Computed values

GW (G₀W₀@PBE) gives TaNbO₅ [Cm] a calculated smallest direct gap of 4.462 eV.

GFN1-xTB (tight binding) gives GeSi7C8 [R3m] (-3% uniaxial strain along [0001]) an electron effective mass of 0.60 electron masses.

DFT-PBE predicts that CdIn₂Se₂Te₂ [C2] has an electron effective mass of 0.10 electron masses.

DFT-PBEsol predicts that AlMoN₂ [P3̄m1] has a volume of 9.1 Å³ per atom.